DFT results

DFT-PBE predicts that La$_{2}$Ru$_{6}$InSi$_{3}$ (No. 25) (-3% uniaxial deformation along [001]) has a calculated bandgap of 0.00 eV.

GW (G0W0 from PBE) predicts that MgS2 (R-3m) (started as R-3m) has a calculated bandgap of 2.33 eV.